According to r²SCAN, Sc2MgGa2 (space group P4/mbm) has a phonon-limited resistivity at 300 K of 41 μΩ cm.
According to HSE06+SOC, electrons in Ba4VN4 (space group P-1) has a highest power factor over relaxation time (300 K) of 11 ×10¹⁰ W/(m K² s), a highest power factor over relaxation time (600 K) of 21 ×10¹⁰ W/(m K² s) and a highest power factor over relaxation time (900 K) of 24 ×10¹⁰ W/(m K² s).
According to r²SCAN+rVV10 and HSE06, CsMnAs (space group #129) has a strongest infrared line of 199 cm-1, a strongest infrared line's intensity of 314 km/mol, a total infrared intensity of 390 km/mol and a highest polar longitudinal frequency of 229 cm-1.
According to r²SCAN, SrAlO(BO3) (space group #56) has a strongest infrared line of 1270 cm-1, a strongest infrared line's intensity of 958 km/mol, a total infrared intensity of 4782 km/mol and a highest polar longitudinal frequency of 1411 cm-1.